Computed values

## rhombohedral NaIrS₂ [R-3m, rhombohedral]
r2SCANh results
calculated band gap: 2.0 eV

## orthorhombic LiMnO₄ [Cmcm, orthorhombic]
r2SCAN meta-GGA results
calculated band gap: 1.7 eV

## Na2GeWO6 [P21/c]
r2SCAN meta-GGA results
calculated band gap: 3.3 eV

## tetragonal Nb₂MoGe₂ [P4/mbm, tetragonal], spin-unpolarized
r2SCAN meta-GGA results
calculated band gap: 0.0 eV

## cubic Cs₃AgF₄ [Pm-3m, cubic]
HSE06 hybrid DFT results
calculated band gap: 4.1 eV

## Na3LaBi2 [I-42d]
HSE06 hybrid DFT results
calculated band gap: 1.5 eV

## orthorhombic UO₂(OH)₂·H₂O [Pnc2, orthorhombic]
r2SCAN+rVV10 results
calculated band gap: 2.9 eV

## rock-salt CoO
HSE06 hybrid DFT results
calculated band gap: 3.5 eV

## SrCr2O4 [P21/m]
r2SCAN+rVV10 results
calculated band gap: 2.7 eV

## BaPBr [Cmcm]
GGA-PBE results
calculated band gap: 0.0 eV

## orthorhombic Sr(OH)₂·H₂O [Pmc2₁, orthorhombic]
DD-r2SCANH with spin-orbit coupling results
calculated band gap: 8.4 eV

## trigonal AgInP₂Se₆ [P-31c, trigonal]
HSE06 hybrid DFT results
calculated band gap: 1.5 eV

## ZrPCl [Pmmn]
vdW-DF3-opt2 results
calculated band gap: 0.2 eV

## tetragonal Cu₃Zn₂In₃S₈ [P-4, tetragonal]
r2SCAN meta-GGA results
calculated band gap: 0.7 eV

## orthorhombic Cs₃ReO₅ [Cmcm, orthorhombic]
HSE06 hybrid DFT results
calculated band gap: 4.1 eV

## tetragonal KLuF₄ [I4₁/amd, tetragonal]
HSE06 hybrid DFT results
calculated band gap: 8.9 eV